Calculated properties

Na3LiBrCl3 (R3m) was studied in PBE (remark: doubtful), where its direction-averaged hole mass mh (harmonic mean) equals 2.899 m₀.

Within MACE-MPA-0 (machine-learned potential), β-tritin tetranitride is found to have an enthalpy of formation of 0.2 eV/atom.